DFT results

Calculations on the etch step (*O)2SiF2 + ClF3(g) → (*O)SiF3 + *OClF2 (ClF3 breaking the Si-O back bond) on α-quartz SiO2(0001) with 9.7 geminal silanols per nm² (1.44 nm² cell) with transition-state theory on RPBE//r²SCAN+rVV10 (remark: r2SCAN+rVV10 missed its lab check on barriers; a lower path may exist; this method's largest rise lies between other states) yield a log10 of the reaction rate per free site in s⁻¹ from the gas phase at 1 Torr and 25 °C of -30.6, a log10 of the reaction rate per free site in s⁻¹ from the gas phase at 1 Torr and 250 °C of -17.4, a log10 of the reaction rate per free site in s⁻¹ from the gas phase at 1 Torr and 600 °C of -10.1 and a log10 of the rate constant in s⁻¹ for reaction from the adsorbed state at 25 °C of -20.5.